First-principles data

With PBEsol+DMFT, we obtain for Zr2VSi2 (P4/mbm) a calculated energy band gap of 0.00 eV. Calculations on monoclinic Pd₂SSeTe₂ (P2₁) with r²SCAN yield a density of states N(E) averaged over approximately EF ± 0.4 eV of 0.399 states/eV per atom. With HSE06, we obtain for Pd substituting for Ta (site 1 of 2) in SrTa4O11 (P6322) (1 in 8) a calculated largest spacing between adjacent energy levels near the Fermi level of 2.139 eV, a calculated ε(lowest unoccupied) − ε(highest occupied) of 0.666 eV, a net magnetic moment of the simulation cell (spin only) of 1 Bohr magnetons and a maximum spin magnetic moment on a single atom of 0.302 Bohr magnetons. Calculations on the (112̄0) surface of trigonal BrEu₂H₃ (P3̄m1) (4.0 Å thick layer) with GGA-PBEsol yield a net magnetic moment μ of 2.33 Bohr magnetons per atom. Calculations on the (010) surface of Pb4SSe3 (C2/m) (10.7 Å film) with HSE06 yield a calculated smallest valence-to-conduction band gap at the same k-point of 0.874 eV. Calculations on the (112̄0) surface of rhombohedral AlCoNiPt (R3m) (6.7 Å thick layer) with MACE-MPA-0 (machine-learned potential) yield a γ_surf of 1.69 J/m2. Calculations on substitutional B on the C site (BC) (next to 2 Nb and 4 Zr) in orthorhombic C₄NbZr₃ (Cmmm) (dopant: B, 6.25%) with GGA-PBEsol yield a density of states N(E) averaged over approximately EF ± 0.4 eV of 0.241 states/eV per atom. With GGA-PBEsol, we obtain for tetragonal Ag₄TiV₂ (I4mm) an average volume per atom of 15.7 Å³/atom. Calculations on orthorhombic Al₂CoCu (Cmme) with MS-B86bl yield an average volume per atom of 12.3 Å³/atom. Calculations on K2SeSO8 (P1) with r²SCAN yield a formation enthalpy of -1.33 eV per atom. With HISS, we obtain for a neutral Ga vacancy (next to 6 Fe, 7 Ga and 1 Zr) in ZrFe5Ga7 (C2) (26-atom cell) a density of states N(E) averaged over approximately EF ± 0.4 eV of 0.264 states/eV per atom, a near-EF spin polarization of -7.02 %, a net magnetic moment of the simulation cell (spin only) of 24.65 Bohr magnetons and a maximum spin magnetic moment on a single atom of 3.048 Bohr magnetons. With GGA-PBEsol, we obtain for substitutional Si on the P site (SiP) (site 3 of 5) in orthorhombic GaIn₅P₅Sb (Pmm2) (1/20 substitution) a substitution energy of 1.39 eV. With HSE06, we obtain for Au6AgSn (P-6m2) a density of states N(E) averaged over approximately EF ± 0.4 eV of 0.230 states/eV per atom. Calculations on the (1 0 0) surface of tetragonal MoNbO₄ (I4̄m2) (4.0 Å thick layer) with r²SCAN yield a γ_surf of 1.07 J/m2. With PBEsol+D3, we obtain for RbMgAuTe2 (Cmme) (remark: doubtful: it includes the strain energy of another functional's geometry) a formation enthalpy of -0.69 eV per atom. With HSE06, we obtain for orthorhombic Hf₃MnN (Cmcm) a density of states N(E) averaged over approximately EF ± 0.4 eV of 0.523 states/eV per atom.